Simulation summary

Calculations on Ga2Pb2Te5 [P-3m1] with rev-vdW-DF2 (remark: doubtful: it relaxed to a cell whose proportions differ from the given one's by over 8%) yield an electronic DOS in a window of about ±0.2 eV centered on the Fermi energy of 0.424 states/eV per atom. With GGA-PBE, we obtain for Al2CoRu [P4/mmm] an electronic DOS in a window of about ±0.2 eV centered on the Fermi energy of 0.531 states/eV per atom and a Fermi velocity averaged over the Fermi surface of 4.150 10⁵ m/s. Calculations on La2NP [R-3m] with GGA-PBEsol (remark: doubtful) yield an electronic DOS in a window of about ±0.2 eV centered on the Fermi energy of 0.128 states/eV per atom. Calculations on LaNi2P2 [I4/mmm] (constrained to the LaNi2Ge2 lattice) with r²SCAN yield an electronic DOS in a window of about ±0.2 eV centered on the Fermi energy of 0.533 states/eV per atom. With GGA-PBEsol, we obtain for FePtNi2 [Pmma] (+1.5% biaxial strain in the (100) plane) an electronic DOS in a window of about ±0.2 eV centered on the Fermi energy of 0.806 states/eV per atom, a spin polarisation near the Fermi level of -56.41 %, a maximum site-projected spin moment of 2.996 μB, an E_strain of 6.812 meV atom⁻¹ and an average in-plane stress (σxx + σyy)/2 (tensile > 0) of 6.133 GPa. With GGA-PBE, we obtain for ordered Hf0.5Zr0.5N [C2/m] (under uniaxial strain of -3.6% in the [010] direction, other dimensions fixed) an electronic DOS in a window of about ±0.2 eV centered on the Fermi energy of 0.297 states/eV per atom, an E_strain of 23.34 meV atom⁻¹ and a uniaxial tensile stress (negative in compression) of -18.30 GPa. With GGA-PBEsol, we obtain for a sheet of Zr2TaNbS4Se4 (-0.75% biaxial strain in its plane) (remark: doubtful) an electronic DOS in a window of about ±0.2 eV centered on the Fermi energy of 0.465 states/eV per atom. With GGA-PBEsol, we obtain for Ag2InNi [P3m1] (under 6 GPa) an electronic DOS in a window of about ±0.2 eV centered on the Fermi energy of 0.515 states/eV per atom and a Fermi velocity averaged over the Fermi surface of 5.576 10⁵ m/s. Calculations on ordered W0.5Mo0.5N [P-3m1] (+2% biaxial strain parallel to (10-10), zero out-of-plane strain) with GGA-PBE yield an electronic DOS in a window of about ±0.2 eV centered on the Fermi energy of 0.470 states/eV per atom and a Fermi velocity averaged over the Fermi surface of 7.007 10⁵ m/s. Calculations on ordered Hf0.5Ti0.5Ge [Amm2] (under +1.5% shear between [001] and [100]) with GGA-PBE yield an electronic DOS in a window of about ±0.2 eV centered on the Fermi energy of 0.451 states/eV per atom and a Fermi velocity averaged over the Fermi surface of 4.027 10⁵ m/s. Calculations on AuMgNa4 [I422] with GGA-PBEsol yield an electronic DOS in a window of about ±0.2 eV centered on the Fermi energy of 0.398 states/eV per atom. Calculations on BInNSb [Cm] (under 1.5 GPa) with LDA yield an electronic DOS in a window of about ±0.2 eV centered on the Fermi energy of 0.304 states/eV per atom and a Fermi velocity averaged over the Fermi surface of 7.209 10⁵ m/s. Calculations on CoAl [C2/m] (-1% biaxial strain in the (010) plane) with GGA-PBE yield an electronic DOS in a window of about ±0.2 eV centered on the Fermi energy of 0.683 states/eV per atom, a spin polarisation near the Fermi level of -23.22 %, a maximum site-projected spin moment of 0.555 μB, an E_strain of 2.475 meV atom⁻¹ and an average in-plane stress (σxx + σyy)/2 (tensile > 0) of -3.208 GPa. Calculations on ordered Ta0.5Nb0.5P [P3m1] with GGA-PBEsol (remark: doubtful) yield an electronic DOS in a window of about ±0.2 eV centered on the Fermi energy of 0.418 states/eV per atom. Calculations on AuInSb2 [P3m1] with r²SCAN yield an electronic DOS in a window of about ±0.2 eV centered on the Fermi energy of 0.523 states/eV per atom and a Fermi velocity averaged over the Fermi surface of 6.530 10⁵ m/s. Calculations on CNNbZr [P4/mmm] ((001) plane strained biaxially by +1%) with GGA-PBEsol yield an electronic DOS in a window of about ±0.2 eV centered on the Fermi energy of 0.367 states/eV per atom, a Fermi velocity averaged over the Fermi surface of 7.741 10⁵ m/s, an E_strain of 4.694 meV atom⁻¹ and an average in-plane stress (σxx + σyy)/2 (tensile > 0) of 6.509 GPa.